HSE06+rVV10 on r2SCAN+rVV10 geometries gives Sb adatom on a free-standing 1H-MoTe2 monolayer with a V_Te2 column vacancy (top and bottom Te of the same column missing) (remark: not checked against measurements; leaving the opening costs more; this method shows no barrier at that structure) a barrier to pass through the sheet from where it lands of -0.03 eV.
HSE06 on r2SCAN+rVV10 geometries predicts that wurtzite GaN with 33.3% Y on the cation sublattice ((0001) film at +2% biaxial strain, one quasi-random Ga32Y16N48 cell) (remark: this method missed its lab check) has a calculated band gap (counting any defect levels) of 2.80 eV.
PBE0-D3(BJ)//ωB97X-D3(BJ) predicts that the gas-phase dissociative ionization e⁻ + SiMe3(NiPr2) → SiMe2(NiPr2)⁺ + CH3 + 2 e⁻ (remark: not checked against measurements) has a thermochemical threshold energy at 0 K of 8.94 eV.
rev-vdW-DF2 predicts that CH3CH2OH adsorbed on the Mo(110) surface precovered with 10.7 × 10^14 F atoms/cm² (1.12 nm² cell) (remark: the layer has a lower arrangement that the search missed) has a net Bader charge on the adsorbate of 0.12 e, a work function change on adsorption of -0.73 eV and a highest harmonic wavenumber of the adsorbate of 3229 cm-1.
LAK on r2SCAN geometries predicts that a hydroxyl's O at interstitial H (charge +1) in amorphous InGaZnO4 of low density (5.53 g/cm³) (remark: such values missed their lab check; a learned potential made the glass; some sites aren't minima in HSE06; some sites include a lasting rearrangement of the glass) has a size of the quadrupole coupling C_Q of ¹⁷O (mean over 32 sites) of 6.08 MHz, a size of the quadrupole coupling C_Q of ¹⁷O (lowest of 32 sites) of 3.49 MHz, a size of the quadrupole coupling C_Q of ¹⁷O (highest of 32 sites) of 7.70 MHz, a scatter (1σ) of the size of the quadrupole coupling C_Q of ¹⁷O (over 32 sites) of 0.94 MHz, a size of the quadrupole coupling C_Q of ¹⁷O (mean over the 5 sites where it's bonded to 1 Ga and 2 Zn) of 6.31 MHz and a size of the quadrupole coupling C_Q of ¹⁷O (mean over the 4 sites where it's bonded to 2 In) of 6.23 MHz.
r2SCAN+rVV10 predicts that an unsupported (-111) nanosheet comprising 5 cationic layers of m-HfO2 (P21/c) (at -1.5% biaxial strain, bare) (remark: not checked against measurements) has a surface energy (mean of both faces, relative to the equally strained crystal) of 1.45 J/m2, an energy relative to the bulk monoclinic (P21/c) phase without strain of 406.5 meV per cation, an energy of the equally strained crystal that it was cut from relative to the bulk monoclinic (P21/c) phase without strain of 22.9 meV per cation and a magnitude of the difference between its faces' vacuum levels of 0.00 eV.
HSE06+rVV10 on r2SCAN+rVV10 geometries gives one Ca atom on free-standing graphene with a Stone-Wales defect (remark: not checked against measurements) a barrier to pass through the sheet from where it lands of 8.63 eV.
r2SCAN-D4//PBE0-D3(BJ) predicts that the gas-phase reaction Ni(iPr-dad)2 → Ni(CH3CH(CH3)NCHCHNCHCH3)(iPr-dad) + CH3 (iPr-dad: 1,4-diisopropyl-1,4-diazabutadiene) (remark: not checked against measurements; a ground state's spin is unsure) has a reaction enthalpy at 298 K of 201.4 kJ/mol.